Computed values

crystal & system & method & remark & result \\
\hline
N substituting for O at the 180° domain wall on (100) in tetragonal PbTiO$_{3}$ & epitaxially strained to SrTiO$_{3}$ (a and b fixed), charge state q = -1, defect at fractional coordinates (0.5, 0.5, 0) of the non-polar parent cell, one defect per 65 Å² of wall, planar wall motion & r2SCAN+rVV10 & not checked against measurements; uncorrected for its images' field, which can attract the wall & barrier for the wall to step through the defect (easier direction) 0.232 eV; barrier for the wall to step through the defect (harder direction) 0.233 eV; highest overall climb for the wall to pass the defect (easier direction) 0.467 eV; highest overall climb for the wall to pass the defect (harder direction) 0.468 eV \\
Zr(Hf) substitutional point defect at the 180° domain wall with (010) wall plane in FE orthorhombic Pca2_1 Hf$_{0.5}$Zr$_{0.5}$O$_{2}$ & with the tetragonal pattern kept and the polar layers in register, cations ordered in planes that alternate along c, at -2% biaxial strain across the polar axis, charge 0, defect at (0, 0, 0) of the non-polar parent's cell, one defect per 53 Å² of wall, wall moving with oxygen staying in its cation tetrahedron & PBEsol on r2SCAN+rVV10 geometries & not checked against measurements; corrected for a drift in the clean cell's energy & barrier for the wall to step through the defect (easier direction) 0.129 eV; barrier for the wall to step through the defect (harder direction) 0.174 eV; highest overall climb for the wall to pass the defect (easier direction) 0.196 eV; highest overall climb for the wall to pass the defect (harder direction) 0.204 eV \\
Sc_Al at the 180° (21$\bar{3}$0) domain wall in wurtzite AlN & IDB* structure, kink-kink separation 2.5 cells, kink-mediated wall motion using the existing kinks, defect charge state q = 0, areal density 1/(82 Å²) on the wall & r2SCAN on r2SCAN+rVV10 geometries & not checked against measurements & barrier for the wall to step through the defect (easier direction) 0.853 eV; barrier for the wall to step through the defect (harder direction) 0.864 eV; highest overall climb for the wall to pass the defect (easier direction) 1.118 eV; highest overall climb for the wall to pass the defect (harder direction) 1.173 eV; barrier for the same area of wall without the defect 1.027 eV \\
O-site vacancy at the (100)-plane 180° domain wall in Pca2₁ orthorhombic HfO$_{2}$ & DW type: tetragonal pattern conserved with no polar-layer offset, charge: +2, defect position in nonpolar parent cell: (0.25, 0.25, 0.25), site: 4-fold O, DW area per defect: 51 Å², DW motion: O stays in its cation tetrahedron & LDA on r2SCAN+rVV10 geometries & not checked against measurements; the fixed cell favours places midway through a step; depends on the cell's width; uncorrected for its images' field, which can attract the wall & barrier for the wall to step through the defect (easier direction) 0.007 eV; barrier for the wall to step through the defect (harder direction) 0.183 eV; highest overall climb for the wall to pass the defect (easier direction) 0.609 eV; highest overall climb for the wall to pass the defect (harder direction) 0.618 eV \\
Hf in place of Ga at the 180° domain wall on (21-30) in wurtzite GaN & an IDB* with a kink every 2½ cells, whose step moves those kinks, charge +1, one defect per 87 Å² of wall & PBEsol on r2SCAN+rVV10 geometries & not checked against measurements; uncorrected for its images' field, which can attract the wall & barrier for the wall to step through the defect (easier direction) 0.770 eV; barrier for the wall to step through the defect (harder direction) 0.774 eV; highest overall climb for the wall to pass the defect (easier direction) 1.220 eV; highest overall climb for the wall to pass the defect (harder direction) 1.243 eV \\
La(Hf) substitutional point defect at the 180° domain wall with (010) wall plane in FE orthorhombic Pca2_1 HfO$_{2}$ & Pbca-like wall, tetragonal mode reversed, polar layers in registry, charge state -1, defect at (0, 0, 0) in the nonpolar parent cell, one defect per 53 Å² of wall, wall motion with O passing through the cation plane & r2SCAN on r2SCAN+rVV10 geometries & not checked against measurements; uncorrected for its images' field, which can attract the wall & barrier for the wall to step through the defect (easier direction) 0.867 eV; barrier for the wall to step through the defect (harder direction) 0.952 eV; highest overall climb for the wall to pass the defect (easier direction) 0.977 eV; highest overall climb for the wall to pass the defect (harder direction) 1.059 eV \\
substitutional Hf atom occupying the Nb site at the (11$\bar{2}$0) wall between 180° domains in R3c LiNbO$_{3}$ & Y-wall, charge state -1, defect site (0, 0, 0) in rhombohedral coordinates of the non-polar reference structure, 82 Å² wall area per defect & HSE06 on r2SCAN+rVV10 geometries & not checked against measurements; uncorrected for its images' field, which can attract the wall & barrier for the wall to step through the defect (easier direction) 0.124 eV; barrier for the wall to step through the defect (harder direction) 0.125 eV; highest overall climb for the wall to pass the defect (easier direction) 0.314 eV; highest overall climb for the wall to pass the defect (harder direction) 0.314 eV \\
Ca_Al at the 180° (21$\bar{3}$0) domain wall in wurtzite AlN & IDB* structure, kink-kink separation 2.5 cells, kink-mediated wall motion using the existing kinks, defect charge state q = -1, areal density 1/(82 Å²) on the wall & r2SCAN on r2SCAN+rVV10 geometries & not checked against measurements; uncorrected for its images' field, which can attract the wall & barrier for the wall to step through the defect (easier direction) 0.821 eV; barrier for the wall to step through the defect (harder direction) 0.856 eV; highest overall climb for the wall to pass the defect (easier direction) 1.300 eV; highest overall climb for the wall to pass the defect (harder direction) 1.338 eV \\
Fe_Ga at the 180° (10$\bar{1}$0) domain wall in wurtzite GaN & zigzag-type IDB*, defect charge state 0, defect coverage of one per 99 Å² of wall, planar wall displacement & r2SCAN on r2SCAN+rVV10 geometries & not checked against measurements & barrier for the wall to step through the defect (easier direction) 3.223 eV; barrier for the wall to step through the defect (harder direction) 3.287 eV; highest overall climb for the wall to pass the defect (easier direction) 3.490 eV; highest overall climb for the wall to pass the defect (harder direction) 3.494 eV; barrier for the same area of wall without the defect 3.418 eV \\
Si_Al at the 180° (21$\bar{3}$0) domain wall in wurtzite AlN & IDB* structure, kink-kink separation 2.5 cells, kink-mediated wall motion using the existing kinks, defect charge state q = +1, areal density 1/(123 Å²) on the wall & LDA on r2SCAN+rVV10 geometries & not checked against measurements; uncorrected for its images' field, which can attract the wall & barrier for the wall to step through the defect (easier direction) 1.604 eV; barrier for the wall to step through the defect (harder direction) 1.605 eV; highest overall climb for the wall to pass the defect (easier direction) 1.613 eV; highest overall climb for the wall to pass the defect (harder direction) 1.677 eV \\
a vacancy of N at the 180° domain wall on (10-10) in wurtzite AlN & the zigzag inversion boundary IDB*, at +4% biaxial strain across the polar axis, charge +1, one defect per 94 Å² of wall, wall moving held flat & r2SCAN on r2SCAN+rVV10 geometries & not checked against measurements; uncorrected for its images' field, which can attract the wall & barrier for the wall to step through the defect (easier direction) 1.779 eV; barrier for the wall to step through the defect (harder direction) 1.953 eV; highest overall climb for the wall to pass the defect (easier direction) 2.196 eV; highest overall climb for the wall to pass the defect (harder direction) 2.212 eV \\
zirconium on the hafnium sublattice at the 90-degree head-to-tail (011) domain wall in Pca21-phase HfO$_{2}$ & twinned by (a,c,b) so that b and c swap, net defect charge 0, site (0.5, 0.5, 0) of the nonpolar prototype cell, 74 Å² of domain wall for each defect, wall propagation with oxygens staying within their cation tetrahedra & r2SCAN on r2SCAN+rVV10 geometries & not checked against measurements & barrier for the wall to step through the defect (easier direction) 0.040 eV; barrier for the wall to step through the defect (harder direction) 0.086 eV; highest overall climb for the wall to pass the defect (easier direction) 0.114 eV; highest overall climb for the wall to pass the defect (harder direction) 0.114 eV; barrier for the same area of wall without the defect 0.064 eV \\
Sr(Hf) substitutional point defect at the 180° domain wall with (010) wall plane in FE orthorhombic Pca2_1 Hf$_{0.5}$Zr$_{0.5}$O$_{2}$ & Pbca-like wall with tetragonal mode reversed and polar layers in registry, layered cation order along c, q = -2, defect at (0, 0, 0) in the nonpolar parent cell, one defect per 53 Å² of wall, wall motion with O passing through the cation plane & r2SCAN on r2SCAN+rVV10 geometries & not checked against measurements; uncorrected for its images' field, which can attract the wall & barrier for the wall to step through the defect (easier direction) 0.832 eV; barrier for the wall to step through the defect (harder direction) 0.908 eV; highest overall climb for the wall to pass the defect (easier direction) 0.891 eV; highest overall climb for the wall to pass the defect (harder direction) 0.998 eV \\
Ti_Al at the 180° (10$\bar{1}$0) domain wall in wurtzite AlN & zigzag-type IDB*, defect charge state +1, defect coverage of one per 93 Å² of wall, planar wall displacement & r2SCAN+rVV10 & not checked against measurements; uncorrected for its images' field, which can attract the wall & barrier for the wall to step through the defect (easier direction) 2.821 eV; barrier for the wall to step through the defect (harder direction) 2.854 eV; highest overall climb for the wall to pass the defect (easier direction) 3.182 eV; highest overall climb for the wall to pass the defect (harder direction) 3.226 eV \\
N(O) substitutional point defect at the 180° domain wall with (010) wall plane in FE orthorhombic Pca2_1 Hf$_{0.5}$Zr$_{0.5}$O$_{2}$ & with the tetragonal pattern reversed and the polar layers in register, which is locally Pbca, cations ordered in planes that alternate along c, at +1% biaxial strain across the polar axis, charge -1, defect at (0.25, 0.75, 0.25) of the non-polar parent's cell, 3-fold O site, one defect per 53 Å² of wall, wall moving with oxygen crossing the cation plane & HSE06 on r2SCAN+rVV10 geometries & not checked against measurements; uncorrected for its images' field, which can attract the wall & barrier for the wall to step through the defect (easier direction) 0.898 eV; barrier for the wall to step through the defect (harder direction) 0.965 eV; highest overall climb for the wall to pass the defect (easier direction) 0.963 eV; highest overall climb for the wall to pass the defect (harder direction) 1.003 eV \\
H(O) substitutional point defect at the 180° domain wall with (010) wall plane in FE orthorhombic Pca2_1 HfO$_{2}$ & DW type: locally Pbca with tetragonal pattern inverted and no polar-layer offset, charge: +1, defect position in nonpolar parent cell: (0.25, 0.25, 0.25), site: 4-fold O, DW area per defect: 53 Å², DW motion: O through the cation plane & r2SCAN on r2SCAN+rVV10 geometries & not checked against measurements; uncorrected for its images' field, which can attract the wall & barrier for the wall to step through the defect (easier direction) 1.035 eV; barrier for the wall to step through the defect (harder direction) 1.073 eV; highest overall climb for the wall to pass the defect (easier direction) 1.097 eV; highest overall climb for the wall to pass the defect (harder direction) 1.098 eV \\